Calculations on Ni5Pt7 (space group Cmmm) with HSE06 yield a computed band gap of 0.0 eV. With r²SCAN, we obtain for CuMnGaSe₃ (space group Cm, No. 8) an AFM ordering temperature (TN) of 34 K, a magnetic transition temperature from mean-field theory (MFT) of 161 K, a Curie–Weiss θ of -181 K, a magnon bandwidth of 18 meV and a fastest spin-wave speed of 11 km s⁻¹.